DFT results

Calculations on ordered Ti2Mo0.5W0.5P2 in P4/m, no. 83 with GGA-PBEsol yield a formation energy per atom of -1.0 eV atom⁻¹.
Calculations on VCr3Pt12 in Im-3m, no. 229 with r²SCAN yield a formation energy per atom of -0.4 eV atom⁻¹.
With GGA-PBEsol, we obtain for Zn7S3TeSe3 in Cm, no. 8 a formation energy per atom of -0.7 eV atom⁻¹.
Calculations on RaPtBr3Cl3 in Cm with r²SCAN yield a formation energy per atom of -1.4 eV atom⁻¹.